r²SCAN predicts that Chevrel-phase MgMo3Se4 (P-1) has a modulus of rigidity of 35 GPa and an elastic modulus of 88 GPa.

r2SCAN+rVV10 gives Rb2CdBr2F2 (I4/mmm) a modulus of rigidity of 14 GPa and an elastic modulus of 36 GPa.

r²SCAN gives TcSn15Ge31Si16O (P1) a modulus of rigidity of 45 GPa and an elastic modulus of 109 GPa.

r²SCAN gives Au8Ge5P11 (P1) a modulus of rigidity of 39 GPa and an elastic modulus of 103 GPa.

r²SCAN predicts that LaSiO3 (P21/c) has a modulus of rigidity of 50 GPa and an elastic modulus of 131 GPa.

r²SCAN gives KCaSF (Pnma) a modulus of rigidity of 12 GPa and an elastic modulus of 33 GPa.

r²SCAN gives NaCaReO5 (P4/nmm) a modulus of rigidity of 17 GPa and an elastic modulus of 47 GPa.

r²SCAN predicts that Y4SiTe3 (P2/c) has a modulus of rigidity of 37 GPa and an elastic modulus of 93 GPa.

r2SCAN+rVV10 predicts that Sr2YS3 (P-3m1) has a modulus of rigidity of 45 GPa and an elastic modulus of 110 GPa.

r²SCAN gives Pd5Cd (C2/m) a modulus of rigidity of 44 GPa and an elastic modulus of 122 GPa.

r2SCAN+U predicts that V7(BO3)8 (P1) has a modulus of rigidity of 84 GPa and an elastic modulus of 213 GPa.

r²SCAN predicts that Mo3Au2Si4 (I4/mmm) has a modulus of rigidity of 103 GPa and an elastic modulus of 264 GPa.

r²SCAN gives PaV31C31H (C2/m) a modulus of rigidity of 184 GPa and an elastic modulus of 454 GPa.

r²SCAN gives KGd2H2S2 (R-3m) a modulus of rigidity of 34 GPa and an elastic modulus of 84 GPa.

r2SCAN+U gives Ni8CrNb15O48 (P1) a modulus of rigidity of 76 GPa and an elastic modulus of 198 GPa.

r²SCAN predicts that La9Si6O26 (P3) has a modulus of rigidity of 49 GPa and an elastic modulus of 124 GPa.

r2SCAN+U gives Zn3FeO4 (Pmn2_1) a modulus of rigidity of 32 GPa and an elastic modulus of 89 GPa.

r2SCAN+U predicts that BaMoO3 (P4/mmm) has a modulus of rigidity of 97 GPa and an elastic modulus of 244 GPa. Experiment gives BaMoO3 (cubic perovskite, Pm-3m) a shear modulus of 94 GPa.

r²SCAN predicts that Ti4TaNbO13 (P2/m) has a modulus of rigidity of 71 GPa and an elastic modulus of 190 GPa.

r²SCAN predicts that Re2MnOsIr4 (Pmma) has a modulus of rigidity of 187 GPa and an elastic modulus of 472 GPa.

r²SCAN predicts that NaTaN2 (I-42d) has a modulus of rigidity of 38 GPa and an elastic modulus of 97 GPa.

r²SCAN gives Ca6NiAu5 (P4/mmm) a modulus of rigidity of 24 GPa and an elastic modulus of 62 GPa.

r²SCAN gives CrB-type YGe a modulus of rigidity of 60 GPa and an elastic modulus of 145 GPa.

r²SCAN predicts that Fe9Ga (P4/m) has a modulus of rigidity of 65 GPa and an elastic modulus of 172 GPa.

r2SCAN+D4 gives NbSe2Br2 (C2/m) a modulus of rigidity of 14 GPa and an elastic modulus of 35 GPa.

r2SCAN+rVV10 predicts that RePt2 (P-3m1) has a modulus of rigidity of 119 GPa and an elastic modulus of 317 GPa.

r²SCAN gives CaSm2Gd5N8 (I4/mmm) a modulus of rigidity of 97 GPa and an elastic modulus of 238 GPa.

r²SCAN gives MoIrPd (P2/m) a modulus of rigidity of 104 GPa and an elastic modulus of 276 GPa.

r²SCAN predicts that HfZr2TiFe6Al2 (P3m1) has a modulus of rigidity of 84 GPa and an elastic modulus of 208 GPa.

r²SCAN predicts that Ba2Cd3O5 (C2/m) has a modulus of rigidity of 41 GPa and an elastic modulus of 109 GPa.

r²SCAN predicts that Ni3RhAs4Se4 (P1) has a modulus of rigidity of 63 GPa and an elastic modulus of 157 GPa.

r2SCAN+rVV10 gives K3TlSnS4 (P-43n) a modulus of rigidity of 6 GPa and an elastic modulus of 16 GPa.